{"compound": "CrRuTe", "space_group": "Cmcm", "system": "at 4 GPa", "method": "rVV10", "a-axis length [Å]": 3.619, "lattice constant b [Å]": 16.23, "cell parameter along the c axis [Å]": 3.929, "mass density [g/cm3]": 8.076, "average distance from each atom to its closest neighbor [Å]": 2.508, "Ru-site bond length averaged over the 10 nearest neighbours [Å]": 2.650}
{"compound": "Hg₃Mg₃SSe₅", "space_group": "P3m1, No. 156", "method": "PET-MAD-S 1.6 (machine-learned potential)", "remark": "without LO-TO splitting", "highest Γ-point phonon frequency [cm^-1]": 315}
{"compound": "LaAlF6", "space_group": "Fm-3m", "method": "GGA-PBEsol", "calculated minimum direct energy gap [eV]": 6.776}
{"compound": "GeHfO₃", "space_group": "Pm3̄m, No. 221", "method": "BLYP", "calculated minimum direct energy gap [eV]": 1.935}
{"compound": "As₄Se₂S₃", "space_group": "C2/c, No. 15", "method": "rev-vdW-DF2", "remark": "doubtful", "extinction coefficient at 589 nm": 1.576}
{"compound": "C4H4S2", "space_group": "P21", "method": "HISS", "remark": "doubtful", "mh* (harmonic average over directions) [m₀]": 3.288}
{"compound": "CdGe₂Br₆", "space_group": "C2/m, No. 12", "system": "with the lattice vectors of PbGe₂Br₆", "method": "rev-vdW-DF2", "calculated minimum direct energy gap [eV]": 2.587}
{"compound": "Ca2Nb2O7", "space_group": "C2/m", "method": "r2SCAN meta-GGA", "remark": "doubtful", "me* [m₀]": 2.49}
{"compound": "MgNi₂Ga", "space_group": "Pm3̄m, No. 221", "method": "DFT-LDA", "remark": "doubtful: it includes the strain energy of another functional's geometry", "ΔHf [eV/atom]": -0.28}
{"compound": "Hf₃Sn", "space_group": "Pm3̄m, No. 221", "method": "GGA-PBEsol", "mass density [g/cm3]": 13.01, "average distance from each atom to its closest neighbor [Å]": 3.090, "a-axis length [Å]": 4.370, "Hf-site bond length averaged over the 12 nearest neighbours [Å]": 3.090}
{"compound": "UPt₂Ge₂", "space_group": "P4/nmm, No. 129", "method": "HSE06 hybrid DFT", "DOS within ~0.2 eV of EF [states/eV per atom]": 0.336, "DOS spin polarization near EF [%]": 7.35, "maximum local spin moment [Bohr magnetons]": 2.104}
{"compound": "BaP2O4H4", "space_group": "Ccce", "system": "+1% uniaxial strain along [001]", "method": "MS-B86bl", "mh* (harmonic average over directions) [m₀]": 1.543}
{"compound": "AuCl₃", "space_group": "P2₁/c, No. 14", "method": "rev-vdW-DF2", "mh* (harmonic average over directions) [m₀]": 1.829}
{"compound": "Au6Si", "space_group": "P4/mmm", "method": "r2SCAN meta-GGA", "remark": "doubtful", "DOS within ~0.2 eV of EF [states/eV per atom]": 0.305}
{"compound": "Ba3As2Sb", "space_group": "P-62m", "system": "-3.6% biaxial strain in the (10-10) plane", "method": "B1WC", "calculated minimum direct energy gap [eV]": 1.298}
{"compound": "ZrS₂", "space_group": "P2₁/m, No. 11", "system": "parent lattice: CmS2", "method": "GGA-PBEsol", "average distance from each atom to its closest neighbor [Å]": 2.727, "Zr-site bond length averaged over the 9 nearest neighbours [Å]": 2.829}
{"compound": "ScZnGa", "space_group": "P-62m", "method": "r2SCAN meta-GGA", "volume [A^3/atom]": 17.3}
{"compound": "CS₂", "space_group": "Cmce, No. 64", "method": "PET-OMAD-S+D3(BJ) (machine-learned potential)", "remark": "doubtful: it relaxed to a cell whose proportions differ from the given one's by over 8%", "lowest optical-branch frequency at the BZ center (negative for an imaginary mode) [cm^-1]": 43.62}
{"compound": "ScGa", "space_group": "Pnma, No. 62", "system": "with the lattice vectors of ScSi", "method": "GGA-PBEsol", "Debye temperature from elastic constants [K]": 395.7}
{"compound": "AgGaO₂", "space_group": "Pna2₁, No. 33", "method": "TM", "me* [m₀]": 0.22}
{"compound": "ZnSbSe₂I", "space_group": "C2/m, No. 12", "method": "HSE06 hybrid DFT", "mass density [g/cm3]": 5.779, "average distance from each atom to its closest neighbor [Å]": 2.634, "a-axis length [Å]": 13.34, "lattice constant b [Å]": 4.002, "cell parameter along the c axis [Å]": 10.16, "cell angle beta (conventional cell) [degrees]": 91.09}
{"compound": "Hf₂W₇", "space_group": "P3̄m1, No. 164", "system": "biaxially strained by -3% in the (0001) plane", "method": "GGA-PBEsol", "DOS within ~0.2 eV of EF [states/eV per atom]": 0.544, "strain-induced change in total energy [meV atom⁻¹]": 36.54, "average in-plane stress (tensile positive) [GPa]": -11.75}
{"compound": "ScCr₂Si₂", "space_group": "I4/mmm, No. 139", "system": "with the lattice vectors of SmCr₂Si₂", "method": "PBEsol+DMFT", "largest lasting magnetic moment of any d shell in the paramagnetic regime [Bohr magnetons]": 1.281, "max. d-shell μ_inst [Bohr magnetons]": 2.363, "quasi-particle mass in units of the bare band mass": 2.365}
{"compound": "GaAlPSb", "space_group": "P3m1, No. 156", "method": "GGA-PBEsol", "ΔHf [eV/atom]": -0.17}